CdHg$_{6}$Se$_{5}$Te$_{2}$ (No. 160) (fixed MgHg$_{6}$Se$_{5}$Te$_{2}$ cell) was studied in DFT-r2SCAN, where its mean NN distance equals 2.697 Å and its mean bond length between the Cd site and its 4 nearest neighbours equals 2.746 Å. Within DFT-r2SCAN, CuZn$_{2}$Ga (No. 194) (fixed RhZn$_{2}$Ga cell) is found to have a mean NN distance of 2.511 Å and a mean bond length between the Cu site and its 11 nearest neighbours of 2.650 Å. Mg$_{3}$ZnSi$_{2}$O$_{8}$ (No. 8) (uniaxially strained by +3% along [001], zero transverse strain) was studied in DFT-HSE06, where its mean NN distance equals 1.862 Å, its d$_{min}$(Si–first shell) equals 1.726 Å and its distance from Si to its farthest first-shell neighbor equals 1.877 Å. Be$_{2}$Cd$_{3}$Se$_{5}$ (No. 160) (fixed Be$_{2}$Zn$_{3}$Se$_{5}$ cell) was studied in DFT-HSE06, where its mean NN distance equals 2.305 Å and its mean bond length between the Cd site and its 4 nearest neighbours equals 2.485 Å. Ti$_{2}$RuZn (No. 123) (uniaxially strained by +2% along [001], zero transverse strain) was studied in DFT-r2SCAN, where its mean NN distance equals 2.680 Å, its d$_{min}$(Zn–first shell) equals 2.736 Å and its distance from Zn to its farthest first-shell neighbor equals 2.736 Å. Within DFT-r2SCAN, Hf$_{3}$VC$_{4}$ (No. 47) (fixed Hf$_{3}$TaC$_{4}$ cell) is found to have a mean NN distance of 2.262 Å and a mean bond length between the V site and its 6 nearest neighbours of 2.253 Å. Within DFT-r2SCAN, Mg3CdO4 (P4/mmm) (on the lattice of Mg3ZnO4) is found to have a mean NN distance of 2.021 Å and a mean bond length between the Cd site and its 6 nearest neighbours of 2.156 Å. Rb$_{3}$ReO$_{4}$ (No. 121) (fixed Cs$_{3}$ReO$_{4}$ cell) was studied in DFT-r2SCAN, where its mean NN distance equals 2.264 Å and its mean bond length between the Rb site and its 4 nearest neighbours equals 2.995 Å.